First-principles data

Within r²SCAN+rVV10, initially bare Si0.5Ge0.5(100)-p(2×2) with buckled dimers after adsorption of 13.1 O per nm² (1.23 nm^2 surface supercell) (remark: a rebuilt layer, which a real surface needn't reach; one random arrangement of the alloy) is found to have a mean q_Bader(Si) before modification, lifted surface Si bonded to 3 added O atoms of 0.21 e and an average Bader atomic charge after the modification, for lifted surface Si bonded to 3 of the added O of 2.79 e.

Within r²SCAN+rVV10, the clean (111) surface of Cu2O following HCl adsorption to a coverage of 7.3 molecules/nm² (1.24 nm^2 surface supercell) (remark: a rebuilt layer, which a real surface needn't reach) is found to have a ⟨q_Bader⟩ before modification, surface O sites taking up 1 added H of -1.11 e, a mean QTAIM (Bader) atomic charge of surface O in the modified surface, 1 added H attached of -1.19 e, an average initial length of the O–Cu back bonds left unbroken by the modification, for surface O atoms that bond to 1 added H of 1.824 Å and an average length of the unbroken O–Cu back bonds after surface modification, for surface O atoms with 1 added H attached of 1.869 Å.

hydroxylated α-Al2O3(1-102), with 4.1 terminal OH and 4.1 bridging OH per nm², after adsorbing 3.3 HF per nm² (1.22 nm² cell) was studied in r²SCAN+rVV10 (remark: the starting surface has a lower form), where its ⟨q_Bader⟩ before modification, surface O sites taking up 1 added H equals -1.40 e and its mean QTAIM (Bader) atomic charge of surface O in the modified surface, 1 added H attached equals -1.33 e.

Within r²SCAN+rVV10, Nb(110) + 6.5 Br/nm² (adsorbed on the bare surface) (0.92 nm^2 surface supercell) is found to have a ⟨q_Bader⟩ before modification, surface Nb sites taking up 1 added Br of -0.10 e, a mean QTAIM (Bader) atomic charge of surface Nb in the modified surface, 1 added Br attached of 0.19 e, a mean Nb–Nb back-bond length before modification, for back bonds that stay intact, surface Nb bonded to 1 of the added Br of 2.827 Å and a mean bond distance from surface Nb carrying 1 added Br to its back-bonded Nb neighbors, intact bonds, after modification of 2.828 Å.

Within r²SCAN+rVV10, initially bare Ru(10-10), after adsorbing 13.1 Br per nm² (0.92 nm² cell) (remark: a rebuilt layer, which a real surface needn't reach; r2SCAN+rVV10's magnetism here may be an artefact) is found to have a mean q_Bader(Ru) before modification, lifted surface Ru bonded to 6 added Br atoms of -0.04 e and an average Bader atomic charge after the modification, for lifted surface Ru bonded to 6 of the added Br of 1.01 e.

Within r²SCAN+rVV10, hydroxylated tetragonal SrTiO3(001) (SrO termination, reconstructed) with Sr-Sr bridging OH and lattice OH, after adsorbing 1.7 HF per nm² (1.21 nm^2 surface supercell) is found to have a ⟨q_Bader⟩ before modification, surface Sr sites taking up 1 added F of 1.63 e, a mean QTAIM (Bader) atomic charge of surface Sr in the modified surface, 1 added F attached of 1.65 e, an average initial length of the Sr–O back bonds left unbroken by the modification, for surface Sr atoms that bond to 1 added F of 2.601 Å and an average length of the unbroken Sr–O back bonds after surface modification, for surface Sr atoms with 1 added F attached of 2.698 Å.

Within r²SCAN+rVV10, Ir(100) + 10.2 N/nm² (adsorbed on the bare surface) (1.18 nm^2 surface supercell) (remark: a rebuilt layer, which a real surface needn't reach) is found to have a ⟨q_Bader⟩ before modification, surface Ir sites taking up 2 added N of -0.06 e, a mean QTAIM (Bader) atomic charge of surface Ir in the modified surface, 2 added N attached of 0.51 e, a mean Ir–Ir back-bond length before modification, for back bonds that stay intact, surface Ir bonded to 2 of the added N of 2.674 Å and a mean bond distance from surface Ir carrying 2 added N to its back-bonded Ir neighbors, intact bonds, after modification of 2.761 Å.

Within r²SCAN+rVV10, Pd(111) + 15.3 Cl/nm² (adsorbed on the bare surface) (0.79 nm^2 surface supercell) (remark: a rebuilt layer, which a real surface needn't reach; its electronic state is in doubt; r2SCAN+rVV10's magnetism here may be an artefact) is found to have a mean q_Bader(Pd) before modification, lifted surface Pd bonded to 4 added Cl atoms of -0.04 e and an average Bader atomic charge after the modification, for lifted surface Pd bonded to 4 of the added Cl of 0.68 e.

β-Si3N4(10-10) with 4.5 NH2 and 4.5 NH per nm², in which Cl has replaced 1.5 NH2 per nm² (1.32 nm^2 surface supercell) was studied in r²SCAN+rVV10, where its ⟨q_Bader⟩ before modification, surface Si sites taking up 1 added Cl equals 3.21 e, its mean QTAIM (Bader) atomic charge of surface Si in the modified surface, 1 added Cl attached equals 3.17 e, its average initial length of the Si–N back bonds left unbroken by the modification, for surface Si atoms that bond to 1 added Cl equals 1.733 Å and its average length of the unbroken Si–N back bonds after surface modification, for surface Si atoms with 1 added Cl attached equals 1.719 Å.

Within r²SCAN+rVV10, Ge(111), with one Cl on each top Ge atom, after adsorbing 9.6 Cl per nm² (1.25 nm² cell) (remark: a rebuilt layer, which a real surface needn't reach) is found to have a ⟨q_Bader⟩ before modification, surface Ge sites taking up 1 added Cl of -0.01 e, a mean QTAIM (Bader) atomic charge of surface Ge in the modified surface, 1 added Cl attached of 0.48 e, a mean Ge–Ge back-bond length before modification, for back bonds that stay intact, surface Ge bonded to 1 of the added Cl of 2.450 Å and a mean bond distance from surface Ge carrying 1 added Cl to its back-bonded Ge neighbors, intact bonds, after modification of 2.443 Å.

initially bare monoclinic WO3(001), after replacing 5.5 O per nm² by 2 Br each (1.08 nm² cell) was studied in r²SCAN+rVV10 (remark: a rebuilt layer, which a real surface needn't reach), where its ⟨q_Bader⟩ before modification, surface W sites taking up 1 added Br equals 3.12 e, its mean QTAIM (Bader) atomic charge of surface W in the modified surface, 1 added Br attached equals 3.00 e, its average initial length of the W–O back bonds left unbroken by the modification, for surface W atoms that bond to 1 added Br equals 1.937 Å and its average length of the unbroken W–O back bonds after surface modification, for surface W atoms with 1 added Br attached equals 1.890 Å.

Within r²SCAN+rVV10, initially bare NiAl(110), after adsorbing 13.0 N per nm² (0.92 nm² cell) (remark: a rebuilt layer, which a real surface needn't reach; its electronic state is in doubt; r2SCAN+rVV10's magnetism here may be an artefact) is found to have a ⟨q_Bader⟩ before modification, surface Al sites taking up 1 added N of 2.00 e, a mean QTAIM (Bader) atomic charge of surface Al in the modified surface, 1 added N attached of 1.99 e, an average initial length of the Al–Ni back bonds left unbroken by the modification, for surface Al atoms that bond to 1 added N of 2.457 Å and an average length of the unbroken Al–Ni back bonds after surface modification, for surface Al atoms with 1 added N attached of 2.591 Å.

Si(100) slab with N surface coverage of 13.5 atoms per square nanometre, built from the bare p(2×2) surface with buckled dimers (1.18 nm^2 surface supercell) was studied in r²SCAN+rVV10 (remark: a rebuilt layer, which a real surface needn't reach), where its ⟨q_Bader⟩ before modification, surface Si sites taking up 1 added N equals 0.00 e, its mean QTAIM (Bader) atomic charge of surface Si in the modified surface, 1 added N attached equals 0.74 e, its mean Si–Si back-bond length before modification, for back bonds that stay intact, surface Si bonded to 1 of the added N equals 2.363 Å and its mean bond distance from surface Si carrying 1 added N to its back-bonded Si neighbors, intact bonds, after modification equals 2.562 Å.

Within r²SCAN+rVV10, amorphous Si2N2O with NH2 (1.7 nm⁻²), OH (3.4 nm⁻²) and NH (3.4 nm⁻²), after adsorption of HCl at 5.1 nm⁻² (1.18 nm^2 surface supercell) (remark: a rebuilt layer, which a real surface needn't reach; one patch of a glass that a learned potential made; the starting surface has a lower form) is found to have a ⟨q_Bader⟩ before modification, surface Si sites taking up 1 added Cl of 3.29 e, a mean QTAIM (Bader) atomic charge of surface Si in the modified surface, 1 added Cl attached of 3.25 e, a mean length of the intact back bonds to N, O before the modification (surface Si bonded to 1 Cl of the added atoms) of 1.663 Å and a mean length of the intact back bonds to N, O after the modification (surface Si bonded to 1 Cl of the added atoms) of 1.657 Å.

Within r²SCAN+rVV10, bixbyite-type Y2O3(111) prehydroxylated with 3.1 OH/nm² in bridge sites, after uptake of 3.1 HCl/nm² (1.94 nm^2 surface supercell) (remark: a rebuilt layer, which a real surface needn't reach) is found to have a ⟨q_Bader⟩ before modification, surface O sites taking up 1 added H of -1.47 e, a mean QTAIM (Bader) atomic charge of surface O in the modified surface, 1 added H attached of -1.36 e, an average initial length of the O–Y back bonds left unbroken by the modification, for surface O atoms that bond to 1 added H of 2.227 Å and an average length of the unbroken O–Y back bonds after surface modification, for surface O atoms with 1 added H attached of 2.426 Å.

Within r²SCAN+rVV10, GaN(10-10) with NH2 singly capping each uppermost Ga and H singly capping each uppermost N, at an adsorbed HF loading of 4.1 per nm² (0.99 nm^2 surface supercell) is found to have a ⟨q_Bader⟩ before modification, surface N sites taking up 1 added H of -1.31 e and a mean QTAIM (Bader) atomic charge of surface N in the modified surface, 1 added H attached of -1.18 e.

Within r²SCAN+rVV10, SnO2(110) (rutile, initially clean) + 3.1 HBr(ads) per nm² (1.29 nm^2 surface supercell) (remark: sensitive to the slab's thickness) is found to have a ⟨q_Bader⟩ before modification, surface O sites taking up 1 added H of -1.22 e, a mean QTAIM (Bader) atomic charge of surface O in the modified surface, 1 added H attached of -1.26 e, an average initial length of the O–Sn back bonds left unbroken by the modification, for surface O atoms that bond to 1 added H of 1.978 Å and an average length of the unbroken O–Sn back bonds after surface modification, for surface O atoms with 1 added H attached of 2.105 Å.

Within r²SCAN+rVV10, initially bare Al(100), after adsorbing 3.1 S per nm² (1.27 nm² cell) (remark: a rebuilt layer, which a real surface needn't reach) is found to have a ⟨q_Bader⟩ before modification, surface Al sites taking up 1 added S of 0.00 e, a mean QTAIM (Bader) atomic charge of surface Al in the modified surface, 1 added S attached of 0.53 e, a mean Al–Al back-bond length before modification, for back bonds that stay intact, surface Al bonded to 1 of the added S of 2.839 Å and a mean bond distance from surface Al carrying 1 added S to its back-bonded Al neighbors, intact bonds, after modification of 2.911 Å.

Within r²SCAN+rVV10, Cl-adsorbed InP(110) (θ = 10.9 Cl/nm², initially adsorbate-free surface) (1.47 nm^2 surface supercell) (remark: a rebuilt layer, which a real surface needn't reach) is found to have a mean q_Bader(In) before modification, lifted surface In bonded to 3 added Cl atoms of 0.87 e and an average Bader atomic charge after the modification, for lifted surface In bonded to 3 of the added Cl of 1.17 e.

Ag(100) + 9.0 F/nm² (adsorbed on the bare surface) (1.33 nm^2 surface supercell) was studied in r²SCAN+rVV10, where its ⟨q_Bader⟩ before modification, surface Ag sites taking up 3 added F equals -0.02 e, its mean QTAIM (Bader) atomic charge of surface Ag in the modified surface, 3 added F attached equals 0.47 e, its mean Ag–Ag back-bond length before modification, for back bonds that stay intact, surface Ag bonded to 3 of the added F equals 2.870 Å and its mean bond distance from surface Ag carrying 3 added F to its back-bonded Ag neighbors, intact bonds, after modification equals 2.882 Å.

Within r²SCAN+rVV10, Cu(100) + 7.9 S/nm² (adsorbed on the bare surface) (1.01 nm^2 surface supercell) is found to have a ⟨q_Bader⟩ before modification, surface Cu sites taking up 2 added S of -0.02 e, a mean QTAIM (Bader) atomic charge of surface Cu in the modified surface, 2 added S attached of 0.28 e, a mean Cu–Cu back-bond length before modification, for back bonds that stay intact, surface Cu bonded to 2 of the added S of 2.499 Å and a mean bond distance from surface Cu carrying 2 added S to its back-bonded Cu neighbors, intact bonds, after modification of 2.529 Å.

an otherwise bare amorphous InGaZnO4 slab carrying 7.7 adsorbed HBr per nm² (1.16 nm^2 surface supercell) was studied in r²SCAN+rVV10 (remark: a rebuilt layer, which a real surface needn't reach; one patch of a glass that a learned potential made), where its mean q_Bader(Zn) before modification, lifted surface Zn bonded to 2 added Br atoms equals 1.28 e, its average Bader atomic charge after the modification, for lifted surface Zn bonded to 2 of the added Br equals 1.18 e, its d_avg of uncleaved zinc–oxygen back bonds before the surface is modified (surface Zn subsequently raised and coordinated by 2 added Br) equals 1.822 Å and its final mean length of the Zn–O back bonds that survive modification, for surface Zn lifted and bonded to 2 added Br equals 2.087 Å.